Computed values

Formula & Symmetry & Method & Result \\
\hline
BaPt$_{2}$ & P6/mmm, hexagonal & r2SCAN & barium 5p occupation number per atom 6.0; normalized first moment of the occupied Ba 5p projected density of states about E$_{F}$ -12.63 eV; platinum 5d occupation number per atom 9.2; normalized first moment of the occupied Pt 5d projected density of states about E$_{F}$ -2.39 eV \\
Ag$_{4}$S$_{2}$F & Cmcm, orthorhombic & r2SCAN & Bader volume averaged over Ag sites 18.0 Å³; Bader volume averaged over S sites 20.3 Å³; Bader volume averaged over F sites 12.1 Å³ \\